Calculated properties

Ru(CH₂CHCHCH₂)(CO)₃/O₃ thermal ALD process for Ru on Ru(0001), doses: 10 Pa for 2 s then 100 Pa for 10 s, with 5 s purges
functional: a mean-field microkinetic model on r²SCAN+rVV10//rev-vdW-DF2 (worse than guessing on published processes)
remark: this model missed its lab check; the precursor already loosens a ligand as it lands; the model has no sink for the precursor's carbon, so any that stays limits growth; self-limited growth, with solid RuO2 favoured
net growth per cycle (GPC) of Ru at 100 °C: 1.5 atoms/nm²